Simulation summary

| Compound | Space group | System | Method | Remark | Result |
|---|---|---|---|---|---|
| Mn$_{3}$FePt$_{2}$Ni$_{6}$ | Pmm2, #25 | neutral Mn$_\text{Ni}$ (site 3 of 3), 24-atom supercell | DFT-PBEsol | doubtful | mean outward NN displacement Δr around the defect 0.004 Å; maximum host-atom displacement Δr$_{max}$ 0.028 Å |
| ZrTi2Ni9 | R-3m | - | PET-OMAD-S (machine-learned potential) | - | volume 11.7 Å3/atom |
| Al$_{2}$AsSb | Pm, #6 | - | r2SCAN0 | - | calculated maximum gap around the Fermi energy 2.204 eV; calculated occupied-unoccupied gap 2.204 eV |
| FeCo3Pt | P21/m | - | EAM (force field) | - | incompressibility 178 GPa |
| Ga$_{3}$NPAs | P3m1, #156 | neutral V$_\text{Ga}$ (site 4 of 6), 36-atom supercell | DFT-r2SCAN | - | mean outward NN displacement Δr around the defect 0.048 Å; maximum host-atom displacement Δr$_{max}$ 0.654 Å |
| NaLiTiTeO6 | R3 | - | MACE-MPA-0 (machine-learned potential) | - | formation energy per atom -2.13 eV atom⁻¹ |
| ScFeCo$_{2}$Sb$_{2}$ | Pmn2$_{1}$, #31 | Pt$_\text{Fe}$, substituted fraction x = 1/4 | DFT-r2SCAN | - | lattice parameter a 4.220 Å; unit-cell parameter b 8.339 Å; length of lattice vector c 5.951 Å; average distance from the impurity site to the 10 nearest atoms 2.800 Å; atomic volume change ΔΩ/Ω$_{0}$ 1.093 % |
| (0001) Mg$_{2}$PdAl surface | P6$_{3}$/mmc, #194 | film 8.6 angstroms in thickness | DFT-HSE06 | - | work function Φ 3.02 eV |
| W$_{3}$SnS$_{7}$Se | P3m1, #156 | Bi$_\text{S}$ (site 7 of 7), substituted fraction x = 1/21 | r2SCAN+rVV10 | - | lattice parameter a 3.304 Å; length of lattice vector c 25.25 Å; average distance from the impurity site to the 3 nearest atoms 2.867 Å; atomic volume change ΔΩ/Ω$_{0}$ 2.249 % |
| ScTl$_{2}$BiS$_{4}$ | P2/m, #10 | neutral V$_\text{Tl}$ (site 1 of 2), 32-atom supercell | DFT-r2SCAN | - | mean outward NN displacement Δr around the defect 0.022 Å; maximum host-atom displacement Δr$_{max}$ 0.118 Å |
| RuCu$_{3}$Al$_{8}$ | Pm$\bar{3}$m, #221 | neutral Al$_\text{Cu}$, 24-atom supercell | BEEF-vdW | - | density of electronic states g(E) within roughly 0.4 eV on either side of the Fermi level 0.390 states/eV per atom |
| Na$_{4}$MoN$_{2}$O$_{2}$ | P$\bar{1}$, #2 | - | GAM | doubtful: it includes the strain energy of another functional's geometry | formation energy per atom -0.86 eV atom⁻¹ |
| Mg$_{3}$TiRh$_{4}$ | P4/mmm, #123 | neutral V$_\text{Mg}$ (site 1 of 3), supercell size: 32 atoms, reference: pure elements | PET-MAD-S 1.6 (machine-learned potential) | - | E$_{form}$ 3.33 eV |
| Ag$_{2}$HgBr$_{2}$I$_{2}$ | P2, #3 | neutral V$_\text{Br}$, 28-atom supercell | DFT-PBEsol | doubtful: the moment doesn't fit the electron count, so bands are partly filled on this k-mesh | calculated maximum gap around the Fermi energy 0.347 eV; calculated occupied-unoccupied gap 0.000 eV |
| USiSe | I4/mmm, #139 | neutral B$_\text{i}$, supercell size: 30 atoms, reference: pure elements | DFT-PBEsol | - | E$_{form}$ 0.92 eV |
| γ-CuTi-type TiAg | - | Cd$_\text{Ag}$, substituted fraction x = 1/16 | DFT-PBEsol | - | substitution energy E$_{sub}$ -0.11 eV |
| In$_{3}$GaN$_{4}$ | P$\bar{4}$m2, #115 | - | DFT-HSE06 | - | calculated maximum gap around the Fermi energy 0.870 eV; calculated occupied-unoccupied gap 0.870 eV |
| Ru2As3P | Pm | Re substituting for Ru (next to 5 As and 1 P), 1 in 8 | DFT-r2SCAN | - | lattice parameter a 5.375 Å; unit-cell parameter b 2.971 Å; length of lattice vector c 6.159 Å; average distance from the impurity site to the 6 nearest atoms 2.474 Å; atomic volume change ΔΩ/Ω$_{0}$ 0.668 % |
| SrPdZnGa$_{2}$ | I$\bar{4}$m2, #119 | neutral V$_\text{Pd}$, supercell size: 25 atoms, reference: pure elements | DFT-PBEsol | - | E$_{form}$ 1.43 eV |
| MnRuNiAl | F$\bar{4}$3m, #216 | Co$_\text{Ru}$, substituted fraction x = 1/8 | DFT-r2SCAN | - | density of electronic states g(E) within roughly 0.4 eV on either side of the Fermi level 0.469 states/eV per atom; electron spin polarization in an energy window around E$_{F}$ 73.28 %; total magnetic moment per cell 33.39 μ_B; largest single-site spin moment (m$_{max}$) 3.519 μ_B |
| Co$_{2}$Ni$_{2}$InSb | P$\bar{6}$m2, #187 | - | SevenNet-0 (machine-learned potential) | not the ground state | elastic tensor component C$_{11}$ 145.9 GPa; elastic tensor component C$_{12}$ 167.1 GPa; elastic tensor component C$_{13}$ 92.39 GPa; elastic tensor component C$_{33}$ 262.0 GPa; elastic tensor component C$_{44}$ -8.97 GPa |
| (110) Hf$_{2}$Zr$_{3}$C$_{2}$N$_{3}$ surface | I4/mmm, #139 | film 6.9 angstroms in thickness | DFT-HSE06 | - | density of electronic states g(E) within roughly 0.2 eV on either side of the Fermi level 0.179 states/eV per atom |
| IrIn$_{2}$BiO$_{8}$ | Cmmm, #65 | neutral O$_\text{i}$, 24-atom supercell | DFT-PBEsol | not the ground state; doubtful: the moment doesn't fit the electron count, so bands are partly filled on this k-mesh | density of electronic states g(E) within roughly 0.4 eV on either side of the Fermi level 0.345 states/eV per atom; electron spin polarization in an energy window around E$_{F}$ 6.95 %; total magnetic moment per cell 2.924 μ_B; largest single-site spin moment (m$_{max}$) 0.593 μ_B |
| karrooite (MgTi2O5) | Cmcm | In substituting for Ti, 1 in 12 | DFT-PBEsol | - | substitution energy E$_{sub}$ 7.32 eV |